Simulation summary

the transition state of the gas-phase ligand exchange MoOCl4 + AlI3 → MoOCl3I + AlClI2, singlet path by ωB97X-D3(BJ) => imag. freq. (abs. value) 60 1/cm, Hirshfeld partial charge summed over the first reactant's atoms 0.10 e
N dopant at the O site of amorphous Ga-Zn-O with cation ratio Ga:Zn = 1:1, O site originally coordinated by Ga (1.89 Å) and three Zn (1.94, 1.97 and 2.05 Å) by HSE06 (relaxed in HSE06) (remark: a learned potential made the glass; not checked against measurements, and a related check on crystals missed; one site in one model) => V_O filling energy per ½N2 (charge 0 vacant, -1 occupied, εF at the CBM, negative if energy is released) -0.60 eV, V_O filling energy per ½N2 (charge +2 vacant, -1 occupied, εF at the CBM, negative if energy is released) -2.51 eV
reaction 2 Ru(C6H6)(chd)(g) + 3 SiH2I2(g) → Ru2Si3(s) + 4 C6H6(g) + 5 H2(g) + 3 I2(g), chd: 1,3-cyclohexadiene by rev-vdW-DF2 (remark: this method missed its lab check, putting depositions too far uphill) => electronic contribution to the reaction energy -1.62 eV, reaction free energy at 200 °C with each gas at 1 bar -6.14 eV, reaction free energy at 300 °C with each gas at 1 bar -6.96 eV, reaction free energy at 400 °C with each gas at 1 bar -7.77 eV
the aqueous cleavage of the Ga-As bond of Ga(OH)2(H2O)-AsH2 (a cluster model of GaAs) by OH⁻, 3 further explicit waters, etchant at 1 mol/L, hydrolysis by PBE0-D3(BJ)/SMD//B3LYP-D4 (remark: this method missed its lab check; the change with temperature is unreliable; the metal has fewer neighbors than in many solids, so may react far more easily than its film; the metal may hold too few waters; ωB97M-V's barriers on metals are below measured ones) => base-10 logarithm of the per-bond Eyring rate in s⁻¹ at 80 °C and an etchant concentration of 1 mol L⁻¹ 0.7
reaction Ru(dmbd)* → Ru* + dmbd* on Al-terminated RuAl(100), dmbd: 2,3-dimethylbutadiene by harmonic transition-state theory on rev-vdW-DF2 (remark: this method missed its lab check on barriers; DFT didn't follow the whole path) => log10 of the forward rate coefficient in s⁻¹ at 200 °C -1.4, log10 of the forward rate coefficient in s⁻¹ at 300 °C 0.9, log10 of the forward rate coefficient in s⁻¹ at 400 °C 2.5, log10 kb (s⁻¹ per site, unit coverages) at 300 °C 7.4
tricarbonyl(1,3-cyclohexadiene)ruthenium adsorbed on bare Cu2O(111), coverage 0.81 per nm², intact by ωB97M-V//r²SCAN+rVV10 (remark: not checked against measurements; a bond of the surface opens) => electronic adsorption energy ΔE_ads, exothermic negative -1.57 eV
clean (0001) face of Al2O3 in the alpha phase, surface Al atom (bonded to 3 O, and to C of the adsorbate; 0.6 Å above the adsorbate-free surface's top heavy atom) beside reacted GaEt3 (split into C4H10Ga (on Al and O) and C2H5 (on Al)), θ = 0.73 nm⁻² by r²SCAN+rVV10 (remark: other products may be lower) => shortest Al-O bond distance 1.73 Å, longest Al–O bond length 1.87 Å, length of the Al-C bond to the adsorbed species 1.98 Å
Al3Sc in Pm-3m, cubic, free-standing wire, 0.46 nm across and running along [111],, wire stoichiometry Al5Sc2, 7 atoms in the 1D unit cell by PBEsol on rescaled r²SCAN geometries (remark: partly reconstructed from the ideal cut; its moments gain little, and may vanish with more k-points) => N(EF) 0.810 states/(eV atom)
bare Cu(111) slab, C atom (bonded to O and Ru) of intact adsorbed tricarbonyl(1,3-cyclohexadiene)ruthenium, θ = 1.14 nm⁻² by r²SCAN ΔSCF on r²SCAN+rVV10 geometries (remark: its lab check passed, but had no case like this; at best metastable, as a reacted form is lower) => BE(C 1s) relative to the Fermi edge with single-line experimental calibration 286.70 eV
fourth transition state in the aqueous cleavage of the Si-O bond of Si(OH)3-OSiH3 (a cluster model of SiO2) by water (helped by H3PO4), 3 further explicit waters, etchant at 1 mol/L, associative path; at this point: Si-O breaks by B3LYP-D4/C-PCM => Si–O_LG distance (LG: leaving group) 2.246 Å, unsigned wavenumber of the imaginary mode 150 1/cm
Mo(110) (clean surface), reaction acetone → C3H5O* + H* (by C-H scission), 10 Pa gas pressure, 1.12 nm² cell by transition-state theory on optB88-vdW//r²SCAN+rVV10 (remark: r2SCAN+rVV10 missed its lab check on sticking probabilities) => log10 of the back-reaction rate constant in s⁻¹ at 250 °C 3.5, log10 of the reactive sticking coefficient at 250 °C 0.0
monoclinic HfO2, substitutional copper impurity at the hafnium site, total magnetization (μB): 1 for q = -2, 0 for q = -3 by DD-r²SCAN => ε(3-/2-) − Ev 5.00 eV, Ec − ε(3-/2-) 1.58 eV
α-cristobalite SiO2(101) surface with 4.9 single silanol groups per nm², band of the bend of OH bonded to Si (mixed with the rock of CH3 bonded to N; the higher in wavenumber of 2 such; one mode per cell) at the reacting site before the step O-Hf(C5H5)(NMe2)2* → O-HfH(C5H5)(NMe2)* + MeN=CH2 (earlier: HfCp(NMe2)3 binds at O-H and loses NMe2 as HNMe2), simulation cell of 1.6 nm² by r²SCAN+rVV10 (remark: such values missed their lab check in r2SCAN+rVV10) => harmonic wavenumber 1186 1/cm
GaN(10-10) passivated with one NH2 group on every outermost Ga and one H atom on every outermost N, band of the wag of NH2 bonded to Ga (mixed with the rock of NH2 bonded to Ga; 6 modes per cell), simulation cell of 1.0 nm² by DFT-PBEsol (remark: not checked against measurements) => surface-normal component of the infrared intensity per cell 17 km/mol
reaction SiH3SiH2* → SiH3* + SiH2* on Si/Ti-terminated C54-TiSi2(131) (axes a < b < c) by r²SCAN+rVV10//rev-vdW-DF2 (remark: the same calculation in rev-vdW-DF2 missed its lab check; an adsorbate has partly split) => activation energy from the adsorbed reactant 0.07 eV
CHCHO* → C2H2* + O* on Rh(211) by r²SCAN+rVV10//rev-vdW-DF2 (remark: not checked against measurements; the slab's lower magnetic state isn't used) => energy change of the surface reaction, each species adsorbed on its own -0.64 eV
amorphous phase of Nb2O5, one Ne atom by transition-state theory on rev-vdW-DF2 on r²SCAN+rVV10 geometries (remark: not checked against measurements; a learned potential made the glass; uncertain by an order of magnitude or more; a real film may be far more permeable; in some cells the top is approximate, as no saddle converged) => common logarithm of the infinite-dilution permeability in mol m⁻¹ s⁻¹ Pa⁻¹ at T = 25 °C (median of 5 supercells) -30.1, common logarithm of the infinite-dilution permeability in mol m⁻¹ s⁻¹ Pa⁻¹ at T = 200 °C (median of 5 supercells) -24.0, common logarithm of the infinite-dilution permeability in mol m⁻¹ s⁻¹ Pa⁻¹ at T = 400 °C (median of 5 supercells) -20.9
substitutional C on the O site in the Pt(111)/m-HfO2(010)/Pt(111) metal–insulator–metal stack, 1.3 Å from the outermost atomic plane of the electrode at interface 1, coordinated by 2 Hf and 1 Pt, 9.4×10¹³ cm⁻² by DFT (r2SCAN) (remark: one site in one model; the defect moves or rebonds away from this site; not checked against measurements) => defect formation energy at the Fermi energy of the electrode relative to graphite and O2 molecules 3.45 eV
Ge-doped polar orthorhombic Hf0.5Zr0.5O2 (Pca2₁) with Ge on 6.25% of cation sites, epitaxially strained to the (111) plane of the polar phase at 0% biaxial strain, in its own lowest-energy orientation, single Hf15Zr15Ge2O64 SQS by HSE06 on r²SCAN+rVV10 geometries (remark: not checked against measurements) => computed energy gap (counting any defect levels) 5.56 eV
gaseous Ga(allyl)3, name: tris(allyl)gallium by binary-encounter-Bethe (BEB) theory on Hartree-Fock orbitals with an ωB97M-V threshold (remark: not checked against measurements) => maximum total electron-impact ionization cross section 25.2 Å², energy of the electron-impact ionisation cross-section maximum 73 eV
Sb on the Si site at the (114)[1-10] symmetric tilt grain boundary in C11b MoSi2, solute coverage of one atom per 0.81 nm² by DFT (r2SCAN) (remark: not checked against measurements; the fracture surfaces are metastable; the host has moments that may be an artifact) => Rice-Wang change in work of separation per solute atom, solute at its most stable site on either fracture surface (negative if embrittling) -2.26 eV, change in work of separation per unit area (solute at its most stable site on either fracture surface) -0.45 J/m2, free-surface segregation energy ΔE_seg^FS in MoSi2, relative to the solute on a substitutional bulk site, for the most stable site on either fracture surface (negative = segregation favored) -3.23 eV
Ga2O3 (amorphous), O atom (bonded to 3 Ga; 3.03 Å from the defect) at an O vacancy holding one H (charge +1; as H on metal; the missing O was bonded to 3 Ga; nearest metals Ga at 1.7 Å, Ga at 2.5 Å, Ga at 2.6 Å, Ga at 3.6 Å and Ga at 3.6 Å) by DFT (r2SCAN) (remark: not checked against measurements; a learned potential made the glass; includes a lasting rearrangement of the glass; without the cell's charged background, about 0.2 eV higher per unit of positive charge; with the core hole its sign may differ) => O 1s binding energy shift without final-state effects, relative to the O average in the defect-free film 0.25 eV, ΔEB(O 1s, initial state) with respect to the same site in the defect-free cell 0.22 eV
Si(100)-(2×1) surface with every surface dimer terminated by one F per atom, etch step (*Ge)(*Si)SiF2 + HF(g) → (*Si)SiF3 + *GeH (HF breaking the Si-Ge back bond; once the site has reacted with 1 F2; Ge in place of one of the site's Si neighbours), cell area 1.18 nm² by RPBE//r²SCAN+rVV10 (remark: not checked against measurements) => reactant adsorption energy before reaction (negative means binding) 0.06 eV, energy of the product relative to the separated reactants -0.60 eV
a (001) superlattice of rutile TiO2 and SiO2, 2 and 2 cation planes in turn, stress-free, space group P-421m, the ideal rutile cell's axes a ≤ b by DFT (LDA) (remark: the same calculation in PBEsol on the r2SCAN+rVV10 structure missed its lab check) => ion-clamped dielectric constant in the a direction 5.66, clamped-ion permittivity along the b axis 5.66, optical permittivity ε∞ along c 6.29